{"formula": "Al1 O3 Y1", "sg": "I4/mcm, #140", "xc": "SevenNet-0 (machine-learned potential)", "wavenumber of the lowest-lying optical phonon at the Brillouin zone centre (negative if imaginary) [cm^-1]": -159.1}
{"formula": "Ga2 In2 Se3 Te1", "sg": "P3m1, #156", "xc": "r2SCAN+D3(BJ)", "formation energy from the elements [eV/atom]": -0.58}
{"formula": "Ag2 H4 Pt1", "sg": "I4/mmm, #139", "xc": "GGA-PBEsol", "density [g/cm3]": 9.417, "avg. NN distance rNN [Å]": 1.852, "cell length a [Å]": 5.092, "c lattice constant [Å]": 5.643, "mean bond length between the Ag site and its 8 nearest neighbours [Å]": 2.290}
{"formula": "Hf1 O4 Ti1", "sg": "Pmmn, #59", "xc": "LDA", "computed bandgap [eV]": 2.19, "experiment": "Hf1 O4 Ti1 (orthorhombic, Pbcn): optical gap = 3.42 eV (film, as deposited, indirect allowed transition, XPS Hf:Ti 0.48:0.52, optical absorption)"}
{"formula": "Ga2PSb", "sg": "P-4m2", "case": "on the lattice of Ga2AsSb", "xc": "HSE", "computed bandgap [eV]": 0.65}
{"formula": "Ge5Si9", "sg": "R3m", "xc": "MACE-MPA-0 (machine-learned potential)", "mean atomic volume [Å3/atom]": 21.4}
{"formula": "As4 Cd1 Cu3 Mg2", "sg": "P-42m, #111", "case": "with the lattice vectors of Cu3Mg2CdP4", "xc": "TPSS", "D(E) averaged from about 0.2 eV below to about 0.2 eV above EF [states/eV per atom]": 0.414}
{"formula": "Co1 Cu1", "sg": "P-6m2, #187", "case": "-0.8% equibiaxial strain in (11-20)", "xc": "r²SCAN", "total magnetic moment per atom [μB/atom]": 0.87}
{"formula": "SnBi2Se2S", "sg": "Imm2", "case": "+1% uniaxial strain along [010]", "xc": "PET-OMat-S (machine-learned potential)", "total energy per atom referenced to zero strain [meV/atom]": 1.035, "σ (uniaxial, tension positive) [GPa]": 1.186}
{"formula": "Ga3 Ge2 S8 Sc1", "sg": "C222, #21", "xc": "RPBE", "D(E) averaged from about 0.4 eV below to about 0.4 eV above EF [states/eV per atom]": 0.198}
{"formula": "Hf3 O8 Zr1", "sg": "P-4m2, #115", "xc": "PET-OMAD-S (machine-learned potential)", "mean atomic volume [Å3/atom]": 10.9}
{"formula": "Ge1 O8 Si2 Sn1", "sg": "P1, #1", "xc": "PW91", "hole conductivity effective mass (directional harmonic mean) [m₀]": 3.086}